Formula	Symmetry	System	Functional	Remark	Result
α-Al₂O₃	R-3c, #167	C substitutional on O (C_O), charge +3, spin 1/2, about C1 symmetry, nucleus: O with 4 Al at 1.84 to 1.97 Å, 2.61 Å from the atom with the most spin	DD-PBE0 on HSE06 geometries	-	isotropic ¹⁷O HFCC -11.0 MHz; uniaxial hyperfine constant b of the oxygen-17 nucleus (A∥ = a + 2b) -5.08 MHz; ¹⁷O NQCC 2.24 MHz; net unpaired spin inside the atomic Voronoi polyhedron 0.028 electrons
amorphous InGaZnO4 of low density (4.75 g/cm³)	-	O atom (bonded to 1 In and 2 Ga; 3.06 Å from the defect) at an O vacancy (charge 0; the missing O was bonded to 1 In and 2 Ga; nearest metals Ga at 1.5 Å, In at 1.9 Å, Ga at 2.7 Å, Zn at 3.2 Å and Zn at 3.3 Å)	r2SCAN	not checked against measurements; a learned potential made the glass; with the core hole its sign may differ	initial-state O 1s core-level shift (CLS) from the mean O binding energy in the defect-free film 0.27 eV; defect-induced initial-state shift in the O 1s binding energy of the same atom -0.24 eV
Si dangling bond back-bonded to three Si atoms near the Si₂N₂O/Si(001) interface	-	1.0 Å into the Si from interface 2, total charge -1, reaction: Si-H + H in a bond of the channel → bare Si + H2	HSE06 + transition-state theory with a kT/h prefactor	one path at one site in one model; the bonds that change differ from those named; this method missed its lab check	common logarithm of the forward rate coefficient in s⁻¹, with zero-point correction, at 125 °C -12.3; common logarithm of the forward rate coefficient in s⁻¹, with zero-point correction, at 400 °C -1.7
reaction Ru(EtCp)(dmpd)* + O* → Ru(CH3C(CH)CHC(CH2)CH3)(EtCp)* + OH* on Ru(0001)	-	dmpd: 2,4-dimethylpentadienyl	harmonic transition-state theory on rev-vdW-DF2	this method missed its lab check on barriers; an adsorbed state has a lower form, perhaps behind a barrier	log₁₀(k1/s⁻¹), forward step, per site with θ = 1 for each adsorbed reactant, T = 200 °C 2.6; log₁₀(k1/s⁻¹), forward step, per site with θ = 1 for each adsorbed reactant, T = 300 °C 4.4; log₁₀(k1/s⁻¹), forward step, per site with θ = 1 for each adsorbed reactant, T = 400 °C 5.8
reaction of adsorbed MoO₂F₂ with adsorbed SiH₃ to form adsorbed MoO₂F and SiH₃F on Mo(110)	-	-	r²SCAN+rVV10//rev-vdW-DF2	the same calculation in rev-vdW-DF2 missed its lab check; only an estimate, as no saddle converged	activation energy relative to the separately adsorbed reactants 0.48 eV
amorphous SiO₂ with 4.1 OH/nm²	-	reaction O-H* + MoO2Cl2 → O-MoO2Cl* + HCl at a full inhibitor layer of dichlorodimethylsilane (bound by SiMe2Cl2 + H* → SiC2H6Cl* + HCl; 2.8 per nm²), less one molecule per cell,, 1.45 nm² cell	ωB97M-V//r²SCAN+rVV10	not checked against measurements; one patch of a glass that a learned potential made; the slab has a lower form	apparent activation energy relative to the separated reactants 0.29 eV; energy barrier with respect to the adsorbed state 1.01 eV; reaction energy from the separated reactants to the adsorbed products -0.29 eV; reaction energy from the separated reactants to the separated products -0.10 eV
Ru(acac)3 adsorbed on W(110), with half a layer of O in threefold hollows (2×1)	-	coverage 0.59 per nm², intact	vdW-DF2	partly dissociated, with a bond stretched by over 18%	shortest O_ads–W_surf bond distance 2.20 Å
Si(100)-2×1 fully covered by H–Si–Si–OH dimers with the same orientation along the row	-	reaction O-[C3H9Si]* + Ru(EtCp)2 → O-Ru(EtCp)* + [C3H9Si]EtCp (Ru(EtCp)2 = bis(ethylcyclopentadienyl)ruthenium) at a full inhibitor layer of (dimethylamino)trimethylsilane (bound by SiMe3(NMe2) + H* → SiC3H9* + C2H7N; 3.4 per nm²), 1.18 nm² cell, gas at 10 Pa	transition-state theory on ωB97M-V//r²SCAN+rVV10	not checked against measurements; crowded by its periodic images; from a constrained structure, not a true saddle; with estimated vibrations	Arrhenius activation energy of the surface reaction starting from the adsorbed state at 250 °C 6.77 eV; log10 of the forward rate constant from the adsorbed state (s⁻¹) at 250 °C -54.1
CoAl	Pm-3m, #221	isolated 0.8 nm thick (110) slab, 4 atomic layers	r²SCAN on rescaled PBEsol geometries	not checked against measurements	formation energy per atom relative to the parent bulk crystal at 0 K 0.434 eV per atom; effective surface energy γ_eff at 0 K (excess energy per nominal area) 2.47 J/m2
monoclinic ZrO2	P21/c	Cu on Zr's site, charge 0, spin 1/2, about C1 symmetry, nucleus: Zr with 7 O at 2.05 to 2.28 Å, 2.11 Å from the atom with the most spin	DD-PBE0 on HSE06 geometries	hardly checked against measurements for such a metal; the isotropic part is numerically unsure by about 3 MHz; the isotropic part lacks core polarization	⁹¹Zr isotropic hyperfine coupling constant 11.0 MHz
ZrAl	Cmcm	Zr vacancy	RPBE + dilute-defect thermodynamics	the same calculation in r2SCAN missed its lab check on diffusion in compounds	effective formation energy at 300 °C in the stoichiometric crystal 2.76 eV; E_f^eff (300 °C, 0.2 at.% excess Al) 2.16 eV; E_f^eff (300 °C, 0.2 at.% excess Zr) 3.37 eV
uncovered (111) face of iridium	-	surface Ir atom (bonded to 9 Ir, and to W of the adsorbate; 0.1 Å above the adsorbate-free surface's top heavy atom) beside reacted WOCl4 (split into Cl3OW (on Ir) and Cl (on Ir)), coverage 0.98 per nm²	PBEsol ΔSCF on r²SCAN+rVV10 geometries	its lab check passed, but had no case like this; other products may be lower	Ir 4f7/2 binding energy (referenced to the Fermi level, calibrated to one measured line) 60.67 eV; Ir 4f7/2 BE shift from the substrate signal -0.14 eV
gas-phase addition MoO2(acac)2 + H2 → MoH(O)(acac)2(OH)	-	acac: acetylacetonate	ωB97X-D3(BJ)	-	distance between the formerly bonded H atoms in the product 3.93 Å; H–H Mayer bond order in the product (cleaved bond) 0.00; length of the new molybdenum–hydrogen bond in the reaction product 1.64 Å; BO_Mayer(Mo–H) of the new bond in the product 0.95; length of the new hydrogen–oxygen bond in the reaction product 0.97 Å; BO_Mayer(H–O) of the new bond in the product 0.94
gaseous Ge(NHMe)(NEtMe)⁻	-	doublet, anion of: (ethylmethylamido)(methylamido)germanium	ωB97X-D3(BJ)	the ion is at best metastable	shortest distance from the central germanium atom to a ligand nitrogen atom 1.936 Å; longest Ge–N distance from the central atom to a ligand 1.941 Å; N–Ge–N angle 94 °
4H-SiC	-	O substitutional on C (O_C), in its lowest form at each charge	DD-r²SCAN	not checked against measurements	relaxation volume in charge state +2 with the Fermi level at the valence band maximum -1.6 Å^3; relaxation volume in charge state +2 with the Fermi level at the conduction band minimum -0.6 Å^3; biaxial strain coefficient of the formation energy ((001) plane, tensile strain positive) in charge state +2, Fermi energy at the valence-band maximum -32 meV/%; strain sensitivity of the charged-state formation energy at the VBM, q = +2, uniaxial tensile stress along [100], signed per unit tensile strain -13 meV/%
aqueous conversion of [Hg(C3H4N2)(H2O)5]²⁺ (distorted octahedral, singlet, ligand bound by 1 ring N, protonated at ring N) to [Hg(C3H4N2)(H2O)2]²⁺ (T-shaped, singlet, ligand bound by 1 ring N, protonated at ring N)	-	balanced by liquid water; ligand, in any protonation state: imidazole	ωB97M-V/SMD//B3LYP-D4 with no outer waters	not checked against measurements	Gibbs energy change under standard-state conditions at 25 °C 3.6 kJ mol⁻¹
substitutional defect As_Sn in an unsupported 1T-SnS₂ sheet one monolayer thick	-	-	HSE06	not checked against measurements	neutral formation energy referenced to solid As and α-Sn 2.00 eV
Al	Fm-3m	Y on Al's site at the intrinsic stacking fault on (111)	r²SCAN (VASP)	-	Bader charge on Y at the site closest to the fault plane 1.2 e; distance from Y on the site closest to the fault plane to its nearest Al neighbor 2.915 Å; Y off-site displacement (site nearest the fault plane) 0.10 Å; yttrium Bader net charge away from the fault (bulk-like site) 1.2 e; smallest yttrium–aluminum separation well away from the fault 2.920 Å; off-center displacement of Y far from the fault 0.00 Å
one Hf atom on free-standing monolayer h-BN with a six-atom hole (one ring) whose 6 rim atoms each carry one H	-	-	rev-vdW-DF2 on r²SCAN+rVV10 geometries	the same calculation in r2SCAN+rVV10 missed its lab check; a lower state that displaces an atom of the sheet isn't counted	binding energy at the most stable site, relative to the free atom (positive = bound) 1.14 eV; lowest-energy-site energy with respect to an adatom on the pristine monolayer -0.36 eV
cleavage of the Al(OH)–Cl bond in gas-phase AlCl(OH)	-	-	r²SCAN-D4//ωB97X-D3(BJ)	not checked against measurements	BDE at 0 K 3.32 eV
bare Cu(111)	-	1,3-dimethylimidazol-2-ylidene adsorbed, 0.88 nm² cell	optB88-vdW//r²SCAN+rVV10	not checked against measurements	ΔE_ads for the molecularly adsorbed state (negative = stable) -1.54 eV
SiCl₂OH(a) → SiCl₂(a) + OH(a) at the Si-terminated Mo₃Si(110) surface	-	-	harmonic transition-state theory on r²SCAN+rVV10//rev-vdW-DF2	the same calculation in rev-vdW-DF2 missed its lab check on barriers	200 °C forward rate constant, log10(k/s⁻¹) 5.9; 300 °C forward rate constant, log10(k/s⁻¹) 7.0; 400 °C forward rate constant, log10(k/s⁻¹) 7.8; log10 of the reverse rate constant in s⁻¹ at 300 °C, per site at unit coverages 9.7
TiN(100) (clean surface)	-	reaction Hf(NMe2)4 → C8H23HfN4* + H* (by C-H scission, on the surface's metal atoms; Hf(NMe2)4 = tetrakis(dimethylamido)hafnium), 1.16 nm² cell, gas at 10 Pa	transition-state theory on optB88-vdW//r²SCAN+rVV10	r2SCAN+rVV10 missed its lab check on sticking probabilities; crowded by its periodic images	Arrhenius activation energy of the surface reaction starting from the adsorbed state at 250 °C 0.88 eV; log10 of the forward rate constant from the adsorbed state (s⁻¹) at 250 °C 3.7; log10 of the reverse rate constant in s⁻¹ at 250 °C 6.2; log10 γ (γ = reaction probability per collision) at 250 °C 0.0
Na-for-Ta substitution in amorphous TaC	-	mean over sites	RPBE on r²SCAN geometries	not checked against measurements; a learned potential made the glass; some hops end in hardly any well; only 2 sites gave a value; sites were chosen for an easy hop of the host's atom	Em (hop into adjacent Ta vacancy) 0.54 eV